## pristine (-111) facet of m-HfO<sub>2</sub>, surface Hf atom (bonded to 6 O, and to Cl of the adsorbate; 1.3 Å below the adsorbate-free surface's top heavy atom; one of 4 alike) beside reacted PCl3 (split into Cl2P (on Hf and O) and Cl (on Hf)), coverage = 0.76/nm2
PBEsol ΔSCF on r²SCAN+rVV10 geometries results
remark: its lab check passed, but had no case like this; other products may be lower; less sure for a transition metal in a compound
core-level Hf 4f7/2 binding-energy shift (relative to the substrate's own line): 0.13 eV